Calculated properties

With r2SCAN, we obtain for Y3Ir5B2 [P4/mbm] a colour CIELAB (L*) of 79, a colour CIELAB (a*) of 1, a colour CIELAB (b*) of 9 and a colour CIELAB (C*) of 9.

With r2SCAN+rVV10, we obtain for SrAuSb [P-6m2] a colour CIELAB (L*) of 73, a colour CIELAB (a*) of 0.00, a colour CIELAB (b*) of -1 and a colour CIELAB (C*) of 1.

Calculations on Ca1 Pd2 Y1 [P4/mmm] with r2SCAN yield a colour CIELAB (L*) of 81, a colour CIELAB (a*) of 1, a colour CIELAB (b*) of 20 and a colour CIELAB (C*) of 20.

Calculations on B6 Nb2 V1 [P6/mmm] with r2SCAN yield a colour CIELAB (L*) of 82, a colour CIELAB (a*) of 1, a colour CIELAB (b*) of 12 and a colour CIELAB (C*) of 12.

With r2SCAN, we obtain for Dy1 Ge1 Sn1 [Cmcm] a colour CIELAB (L*) of 77, a colour CIELAB (a*) of 2, a colour CIELAB (b*) of 3 and a colour CIELAB (C*) of 4.

With r2SCAN, we obtain for Mg5 Rh2 Y1 [Immm] a colour CIELAB (L*) of 84, a colour CIELAB (a*) of 0.00, a colour CIELAB (b*) of 9 and a colour CIELAB (C*) of 9.

Calculations on Ca2 La1 Zn2 [P4/mbm] with r2SCAN yield a colour CIELAB (L*) of 83, a colour CIELAB (a*) of -3, a colour CIELAB (b*) of 9 and a colour CIELAB (C*) of 10.

With r2SCAN, we obtain for Ir2 Mo1 Zn2 [Cmmm] a colour CIELAB (L*) of 82, a colour CIELAB (a*) of 0.00, a colour CIELAB (b*) of 0.00 and a colour CIELAB (C*) of 1.

With r2SCAN, we obtain for Ni1 Rh1 Zn1 [P-3m1] a colour CIELAB (L*) of 84, a colour CIELAB (a*) of -2, a colour CIELAB (b*) of 5 and a colour CIELAB (C*) of 6.

Calculations on Ga4 Mg2 Zn5 [Immm] with r2SCAN yield a colour CIELAB (L*) of 90, a colour CIELAB (a*) of 0.00, a colour CIELAB (b*) of -1 and a colour CIELAB (C*) of 1.

With r2SCAN, we obtain for ZrCo5B2 [Immm] a colour CIELAB (L*) of 81, a colour CIELAB (a*) of 0.00, a colour CIELAB (b*) of 0.00 and a colour CIELAB (C*) of 1.

Calculations on Au3 Pd1 Zn2 [C2/m] with r2SCAN yield a colour CIELAB (L*) of 85, a colour CIELAB (a*) of 2, a colour CIELAB (b*) of 9 and a colour CIELAB (C*) of 9.